DFT results

Within HSE06, ScNbS4 (space group P2/c) is found to have an average distance from Sc to its 6 nearest neighbors of 2.574 Å.

LuScCF2 (space group C2/m) was studied in r²SCAN+D3(BJ), where its average distance from Sc to its 6 nearest neighbors equals 2.257 Å and its average distance from Lu to its 6 nearest neighbors equals 2.322 Å.

LaSc5O9 (lanthanum scandium oxide) (space group Cm, No. 8) was studied in HSE06, where its average distance from Sc to its 6 nearest neighbors equals 2.166 Å and its average distance from La to its 6 nearest neighbors equals 2.393 Å.

Within r2SCAN, Sr2ScIn3O8 (strontium scandium indium oxide) (space group Cm, No. 8) is found to have an average distance from Sc to its 6 nearest neighbors of 2.163 Å and an average distance from In to its 6 nearest neighbors of 2.216 Å.

Lu2ScSn3O6 (space group C2/m) was studied in r2SCAN, where its average distance from Sc to its 6 nearest neighbors equals 2.134 Å and its average distance from Lu to its 6 nearest neighbors equals 2.221 Å.

MgScAlO4 (magnesium scandium aluminum oxide) (space group Imma, No. 74) was studied in r2SCAN, where its average distance from Sc to its 6 nearest neighbors equals 2.085 Å.

Within HSE06+D3, InScCl4Br2 (space group C2, No. 5) is found to have an average distance from Sc to its 6 nearest neighbors of 2.550 Å and an average distance from In to its 6 nearest neighbors of 2.581 Å.

Sr2Sc3InO8 (strontium scandium indium oxide) (space group Cm, No. 8) was studied in r2SCAN, where its average distance from Sc to its 6 nearest neighbors equals 2.154 Å and its average distance from In to its 6 nearest neighbors equals 2.210 Å.

Within r2SCAN, Cs3La2ScS6 (cesium lanthanum scandium sulfide) (space group Cm, No. 8) is found to have an average distance from Sc to its 6 nearest neighbors of 2.675 Å and an average distance from La to its 6 nearest neighbors of 2.907 Å.

Within HSE06, La5ScO9 (space group Cm) is found to have an average distance from Sc to its 6 nearest neighbors of 2.346 Å and an average distance from La to its 6 nearest neighbors of 2.485 Å.

Within HSE06, YSc4InN6 (yttrium scandium indium nitride) (space group Pm, No. 6) is found to have an average distance from Sc to its 6 nearest neighbors of 2.266 Å and an average distance from Y to its 6 nearest neighbors of 2.354 Å.